Calculated properties

Task: estimate the B3LYP-D4/C-PCM result for TS1 for H3PO4-assisted Si–N hydrolysis of SiH(OH)2-NHSiH3 (Si3N4 cluster model) in water (3 further explicit waters, etchant at 1 mol/L, associative path; at this point: Si-O forms).
Answer: Si(central)–N(leaving) bond length 1.903 Å, imag. freq. (abs. value) 99 cm⁻¹, incipient Si–O bond length 2.322 Å and forming bond–leaving group bond angle 176 degrees

Q: What does B3LYP-D4/C-PCM give for the second transition state in the aqueous cleavage of the Si-N bond of Si(OH)3-NHSiH3 (a cluster model of silicon nitride) by acetic acid (3 further explicit waters, etchant at 1 mol/L, associative path; at this point: Si-N breaks)?
A: The Si(central)–N(leaving) bond length is 2.472 Å and the imag. freq. (abs. value) is 143 cm⁻¹.

Q: What does B3LYP-D4/C-PCM give for the first transition state in the aqueous cleavage of the Si-N bond of Si(OH)3-NHSiH3 (a cluster model of silicon nitride) by H2O2 (keeping its O-O bond) (3 further explicit waters, etchant at 1 mol/L, associative path; at this point: Si-O forms and H transfer)?
A: The Si(central)–N(leaving) bond length is 1.750 Å, the imag. freq. (abs. value) is 350 cm⁻¹, the incipient Si–O bond length is 2.009 Å and the forming bond–leaving group bond angle is 81 degrees.

Q: What does B3LYP-D4/C-PCM give for the first transition state of the Si-N bond-breaking wet-etch reaction of Si(NH2)(OH)2-NHSiH3 (SiN_x cluster model) with aqueous OH⁻ (3 further explicit waters, etchant at 1 mol/L, associative path; at this point: Si-O forms)?
A: The Si(central)–N(leaving) bond length is 1.721 Å, the imag. freq. (abs. value) is 121 cm⁻¹, the incipient Si–O bond length is 2.579 Å and the forming bond–leaving group bond angle is 78 degrees.

Task: estimate the B3LYP-D4/C-PCM result for the first Si-N cleavage intermediate (silicon nitride cluster model Si(NH2)F2-NHSiH3, etching species OH⁻, aqueous) (3 further explicit waters, etchant at 1 mol/L, associative path; at this point: adduct).
Answer: Si(central)–N(leaving) bond length 1.736 Å, Si-O bond length (entering group) 1.700 Å and angle between the newly bound group and the leaving group at the reaction center 119 degrees

Task: estimate the B3LYP-D4/C-PCM result for the seventh intermediate in the aqueous cleavage of the Si-N bond of Si(NH2)2(OH)-NHSiH3 (a cluster model of silicon nitride) by water (helped by H2PO4⁻) (3 further explicit waters, etchant at 1 mol/L, associative path; at this point: adduct).
Answer: Si(central)–N(leaving) bond length 1.979 Å

Task: estimate the B3LYP-D4/C-PCM result for the second intermediate in the aqueous cleavage of the Si-N bond of Si(NH2)2F-NH2 (a cluster model of silicon nitride) by HF with H3O⁺ (3 further explicit waters, etchant at 1 mol/L, its parts already together, associative path; at this point: adduct).
Answer: Si(central)–N(leaving) bond length 1.909 Å

Q: What does B3LYP-D4/C-PCM give for the fourth transition state in the aqueous cleavage of the Si-N bond of Si(NH2)3-N(SiH3)2 (a cluster model of silicon nitride) by HF with HCl (3 further explicit waters, etchant at 1 mol/L, its parts already together, associative path; at this point: Si-F forms)?
A: The Si(central)–N(leaving) bond length is 1.742 Å, the imag. freq. (abs. value) is 118 cm⁻¹, the incipient Si–F bond length is 2.615 Å and the forming bond–leaving group bond angle is 174 degrees.

Q: What does B3LYP-D4/C-PCM give for the second transition state in the aqueous cleavage of the Si-N bond of SiF2-NH in the ring SiF2NH(SiH2NH)2 (a cluster model of silicon nitride) by HF (3 further explicit waters, etchant at 1 mol/L, associative path; at this point: 2 H transfers)?
A: The Si(central)–N(leaving) bond length is 1.765 Å and the imag. freq. (abs. value) is 521 cm⁻¹.

Q: What does B3LYP-D4/C-PCM give for the fourth transition state in the aqueous cleavage of the Si-N bond of Si(SiH3)(NH2)2-NHSiH3 (a cluster model of silicon-rich nitride) by water (helped by H3PO4) (3 further explicit waters, etchant at 1 mol/L, associative path; at this point: H transfer)?
A: The Si(central)–N(leaving) bond length is 2.013 Å and the imag. freq. (abs. value) is 918 cm⁻¹.

Task: estimate the B3LYP-D4/C-PCM result for the first intermediate in the aqueous cleavage of the Si-N bond of Si(OH)3-NH2 (a cluster model of silicon nitride) by F⁻ (1 further explicit water, etchant at 1 mol/L, associative path; at this point: adduct).
Answer: Si(central)–N(leaving) bond length 1.754 Å, Si-F bond length (entering group) 1.783 Å and angle between the newly bound group and the leaving group at the reaction center 88 degrees

Q: What does B3LYP-D4/C-PCM give for the fourth transition state in the aqueous cleavage of the Si-N bond of SiF-NH at a corner of the cage Si4(NH)6, whose other corners bear H (a cluster model of silicon nitride) by water (helped by H3PO4) (3 further explicit waters, etchant at 1 mol/L, associative path; at this point: Si-N breaks)?
A: The Si(central)–N(leaving) bond length is 2.479 Å and the imag. freq. (abs. value) is 151 cm⁻¹.

Q: What does B3LYP-D4/C-PCM give for the third intermediate in the aqueous cleavage of the Si-N bond of Si(NH2)3-N(SiH3)2 (a cluster model of silicon nitride) by water (helped by H2SO4) (3 further explicit waters, etchant at 1 mol/L, its parts already together, associative path; at this point: adduct)?
A: The Si(central)–N(leaving) bond length is 1.987 Å, the Si-O bond length (entering group) is 1.640 Å and the angle between the newly bound group and the leaving group at the reaction center is 87 degrees.

Task: estimate the ωB97X-D3(BJ) result for the gas-phase reaction Zr(N(CH3)2)4 + cyclo[NHSiH2NHSiH2] → Zr(NHSiH2NHSiH2N(CH3)2)(N(CH3)2)3 (second reactant: a molecular model of a silazane ring of two Si; surface modeled: silicon nitride) (remark: a structure keeps a stray imaginary mode).
Answer: length of the reacting Si–N bond in the second reactant 1.73 Å, Mayer bond order of the reacting Si-N bond in the second reactant 1.05 and second reactant's Hirshfeld charge on the reaction-site silicon atom 0.42 e

Task: estimate the B3LYP-D4/C-PCM result for the third intermediate in the aqueous cleavage of the Si-N bond of Si(NH2)2F-NHSiH3 (a cluster model of silicon nitride) by water (helped by ethylenediamine) (3 further explicit waters, etchant at 1 mol/L, associative path; at this point: adduct).
Answer: Si(central)–N(leaving) bond length 2.002 Å, Si-O bond length (entering group) 1.686 Å and angle between the newly bound group and the leaving group at the reaction center 86 degrees

Q: What does B3LYP-D4/C-PCM give for the second intermediate in the aqueous cleavage of the Si-N bond of Si(NH2)F2-NHSiH3 (a cluster model of silicon nitride) by HF with H3O⁺ (3 further explicit waters, etchant at 1 mol/L, its parts already together, associative path; at this point: adduct)?
A: The Si(central)–N(leaving) bond length is 1.733 Å, the Si-O bond length (entering group) is 1.680 Å and the angle between the newly bound group and the leaving group at the reaction center is 123 degrees.